Calculated properties

| Compound | Space group | Theory | Result |
|---|---|---|---|
| ScGeAsTe4 | Pnma | DFT (r2SCAN) | formation energy -0.50 eV per atom |
| Ba2AgBi | Cmcm | r2SCAN+rVV10 | calculated band gap 0.00 eV |
| spinel ZnSc2S4 | - | ensemble Monte Carlo (on r2SCAN's valleys corrected by HSE06) | fall of the electrons' velocity between the field of its maximum and twice that field 30 %; maximum drift velocity of electrons 1.66 10⁷ cm/s; field at which electrons reach 90% of their maximum velocity 110 kV/cm; electron mobility along the field by Monte Carlo 240 cm²/(V s); field at the electrons' peak velocity 150 kV/cm; mean energy of electrons at 100 kV/cm 0.118 eV |
| Zr3Nb2Sn3 | P6_3/mcm | DFT (r2SCAN) | volume 21.4 Å³ per atom |